Simulation summary

PBE predicts that Al2AsSb in P-4m2 has a unit-cell parameter a of 4.236 angstrom and a unit-cell parameter c of 11.93 angstrom.
LDA predicts that a Zn_Li center in hexagonal Li-Hg compound LiHg₃ in P6₃/mmc (on 1 of 6 sublattice sites) has a unit-cell parameter a of 6.185 angstrom, a unit-cell parameter c of 4.698 angstrom, an avg. dopant–NN distance (12 neighbors) of 3.021 angstrom and a volume change per atom of 0.723 %.
PBE predicts that N substituting for O (1-fold site) in CoSO4 in Cmcm (1 in 24) has a unit-cell parameter a of 5.259 angstrom, a unit-cell parameter b of 8.002 angstrom, a unit-cell parameter c of 6.610 angstrom, a mean separation between the doped site and its nearest neighbour (NN) of 1.573 angstrom and a volume change per atom of -0.393 %.
r²SCAN gives TiZrN2 in P4/mmm a unit-cell parameter a of 3.139 angstrom and a unit-cell parameter c of 4.433 angstrom.
r²SCAN predicts that Br substituting for Te (3-fold site) in a sheet of Sb2Te3 (1 in 21) has a unit-cell parameter a of 4.332 angstrom, a thickness between the outermost atoms of 7.319 angstrom, an avg. dopant–NN distance (3 neighbors) of 3.123 angstrom and a change in the in-plane area per atom of 1.765 %.
PBEsol gives orthorhombic Ba-Sr-Ca-Sn compound BaSrCa₂Sn₂ in Pmn2₁ a unit-cell parameter a of 5.186 angstrom, a unit-cell parameter b of 8.525 angstrom and a unit-cell parameter c of 9.556 angstrom.
PBEsol gives a (010) film of TiSi (about 8 Å thick) a unit-cell parameter a of 3.607 angstrom, a unit-cell parameter b of 3.789 angstrom, a mean nearest-neighbour distance of 2.617 angstrom and a thickness between the outermost atoms of 6.159 angstrom.
r²SCAN gives InGaAlSb3 in P3m1 a unit-cell parameter a of 4.448 angstrom and a unit-cell parameter c of 10.91 angstrom.
LDA predicts that monoclinic GeSiN₂O in Cm has a unit-cell parameter a of 5.608 angstrom, a unit-cell parameter b of 9.059 angstrom and a unit-cell parameter c of 4.967 angstrom.
r²SCAN predicts that rhombohedral ordered ZnS₀.₅Te₀.₅ in R3m has a unit-cell parameter a of 4.074 angstrom and a unit-cell parameter c of 19.98 angstrom.
PBEsol gives C substituting for N (site 6 of 6) in In3Ga2AlN6 in Cm (16.7% C) a unit-cell parameter a of 12.27 angstrom, a unit-cell parameter b of 3.347 angstrom, a unit-cell parameter c of 8.101 angstrom, an avg. dopant–NN distance (4 neighbors) of 2.071 angstrom and a volume change per atom of 1.494 %.
PBEsol predicts that rhombohedral ordered Ge₂.₅Si₀.₅N₄ in R-3m has a unit-cell parameter a of 5.779 angstrom and a unit-cell parameter c of 14.13 angstrom.
PBEsol gives a N_O center in orthorhombic argentous oxide in Cmme (25% N-doped, under +1.6% (110) epitaxial strain) a unit-cell parameter a of 6.286 angstrom, a unit-cell parameter b of 6.758 angstrom, a unit-cell parameter c of 4.779 angstrom, an avg. dopant–NN distance (4 neighbors) of 1.993 angstrom and a volume change per atom of -2.254 %.
PBEsol predicts that Mg substituting for Zn (site 1 of 2) in CdZn2Se3 in P63mc (1 in 12) has a unit-cell parameter a of 4.085 angstrom, a unit-cell parameter c of 20.27 angstrom, an avg. dopant–NN distance (4 neighbors) of 2.571 angstrom and a volume change per atom of 0.914 %.
PBEsol predicts that Sn substituting for Al (site 2 of 2) in Al3In in I4/mmm (1 in 24) has a unit-cell parameter a of 4.200 angstrom, a unit-cell parameter c of 8.601 angstrom, an avg. dopant–NN distance (12 neighbors) of 3.072 angstrom and a volume change per atom of 2.014 %.
PBEsol predicts that a Sr_Ba center in monoclinic Ba-Hg-Pb compound BaHgPb in C2/m (12.5% Sr-doped) has a unit-cell parameter a of 11.98 angstrom, a unit-cell parameter b of 5.224 angstrom, a unit-cell parameter c of 8.373 angstrom, an avg. dopant–NN distance (16 neighbors) of 3.820 angstrom and a volume change per atom of -0.879 %.
PBE gives Zn substituting for Co in Fe5Co2 in Fmmm (12.5% Zn) a unit-cell parameter a of 2.850 angstrom, a unit-cell parameter b of 4.022 angstrom, a unit-cell parameter c of 28.20 angstrom, an avg. dopant–NN distance (8 neighbors) of 2.488 angstrom and a volume change per atom of 0.415 %.
PBE gives a Si_As center in hexagonal thallous arsenate in P6₃ (on 1 of 4 sublattice sites) a unit-cell parameter a of 9.005 angstrom, a unit-cell parameter c of 5.310 angstrom, an avg. dopant–NN distance (4 neighbors) of 1.655 angstrom and a volume change per atom of -3.439 %.
r²SCAN+rVV10 gives a P_Te center (next to 3 Bi) in rhombohedral GeBiSbTe₄ in R3m (on 1 of 16 sublattice sites) a unit-cell parameter a of 4.250 angstrom, a unit-cell parameter c of 41.49 angstrom, an avg. dopant–NN distance (3 neighbors) of 2.714 angstrom and a volume change per atom of -2.991 %.
PBEsol predicts that a N_O center in tetragonal TaAlPbBaO₆ in I-4m2 (on 1 of 18 sublattice sites) has a unit-cell parameter a of 5.565 angstrom, a unit-cell parameter c of 7.947 angstrom, an avg. dopant–NN distance (2 neighbors) of 2.020 angstrom and a volume change per atom of 0.450 %.
PBE gives a Br_Se center in orthorhombic ZnMgSSe in Pmm2 (on 1 of 8 sublattice sites) a unit-cell parameter a of 4.063 angstrom, a unit-cell parameter b of 4.081 angstrom, a unit-cell parameter c of 5.758 angstrom, an avg. dopant–NN distance (4 neighbors) of 2.786 angstrom and a volume change per atom of 2.207 %.
r²SCAN predicts that a N_C center (next to 4 Si) in trigonal GeSi₂C₂Sn in P3m1 (on 1 of 8 sublattice sites) has a unit-cell parameter a of 3.575 angstrom, a unit-cell parameter c of 8.601 angstrom, an avg. dopant–NN distance (4 neighbors) of 2.080 angstrom and a volume change per atom of -0.282 %.
PBE gives rhombohedral Co-Ag compound CoAg in R-3m a unit-cell parameter a of 2.715 angstrom, a unit-cell parameter c of 13.69 angstrom, a density of 9.506 g/cm^3, a mean nearest-neighbour distance of 2.715 angstrom and a closest atom–atom distance of 2.715 angstrom.
r²SCAN gives a Li_Mg center in cubic magnesium osmium hydride (Mg₂OsH₆) in Fm-3m (on 1 of 16 sublattice sites) a unit-cell parameter a of 6.640 angstrom, an avg. dopant–NN distance (12 neighbors) of 2.333 angstrom and a volume change per atom of 0.309 %.